DFT results

1. Ta₃Fe₃Ni₃Al₂Ga in Imm2: MS-PBEl (remark: doubtful: it includes the strain energy of another functional's geometry) energy of mixing from TaFeNiAl and TaFeNiGa in the F-43m structure -0.788 meV/atom
2. B33 HfNi: LDA density of states within about 0.2 eV of the Fermi level 0.621 states/eV per atom, mean Fermi velocity 3.357 10⁵ m/s